Calculated properties

Sr4MnTiO8 (Cmmm) / r2SCAN+U / maximum magnetic moment on an individual atom 2.56 μ_B / saturation magnetisation μ_0M_s 0.00 T / energy change from FM to the most stable non-FM ordering -9 meV per magnetic atom
Sr₂CuGa₃ (Fmmm, no. 69) / r²SCAN / maximum magnetic moment on an individual atom 0.06 μ_B / saturation magnetisation μ_0M_s 0.00 T / magnitude of the spin polarisation P at the Fermi energy 0.00 % / energy change from FM to the most stable non-FM ordering -7 meV per magnetic atom
UWO₅ (P222₁, no. 17) / r²SCAN / maximum magnetic moment on an individual atom 1.29 μ_B / saturation magnetisation μ_0M_s 0.00 T / energy change from FM to the most stable non-FM ordering -31 meV per magnetic atom
Ruddlesden–Popper Sr₃Rh₂O₇ / r²SCAN (remark: the magnetic order is undecided) / maximum magnetic moment on an individual atom 0.52 μ_B / saturation magnetisation μ_0M_s 0.15 T / magnitude of the spin polarisation P at the Fermi energy 100 % / energy change from FM to the most stable non-FM ordering 1 meV per magnetic atom